First-principles data

PET-OMat-S (machine-learned potential) run on Ir1 Ni1 Zr2 [Amm2] (remark: without LO-TO splitting) finished: highest zone-center phonon frequency = 188 cm⁻¹
DFT (PBEsol) run on GeSiO4 [C2221], +1% biaxial strain in the (010) plane (remark: without LO-TO splitting) finished: highest zone-center phonon frequency = 1098 cm⁻¹
DFT-LDA run on TiIrGe [P-6m2] (remark: without LO-TO splitting) finished: highest zone-center phonon frequency = 272 cm⁻¹
MACE-MPA-0 (machine-learned potential) run on Ag2 Cl6 Na1 Y1 [R3] (remark: without LO-TO splitting) finished: highest zone-center phonon frequency = 247 cm⁻¹
HSE06 hybrid DFT run on Ag1 Sr5 [P4/mmm] (remark: without LO-TO splitting) finished: highest zone-center phonon frequency = 105 cm⁻¹
SevenNet-0 (machine-learned potential) run on As1 La4 Te7 [P-4m2] (remark: without LO-TO splitting) finished: highest zone-center phonon frequency = 129 cm⁻¹
PET-OMat-S (machine-learned potential) run on Br3 Co1 H4 N1 [P63] (remark: without LO-TO splitting) finished: highest zone-center phonon frequency = 3328 cm⁻¹
MACE-MPA-0 (machine-learned potential) run on Co5 Ge4 Ni2 [P3m1] (remark: without LO-TO splitting) finished: highest zone-center phonon frequency = 296 cm⁻¹